Simulation summary

1. L12 Al3Sc in Pm-3m, Mn on Al's site: DFT-PBEsol (remark: not checked against measurements) slope of the formation energy with tensile strain under uniaxial stress along [100] (maximum over orientations) 10 meV/%
2. fluorite-type cobalt disilicide in Fm-3m, Cr(Co) defect: RPBE (remark: not checked against measurements) slope of the formation energy with tensile strain under uniaxial stress along [100] (maximum over orientations) 37 meV/%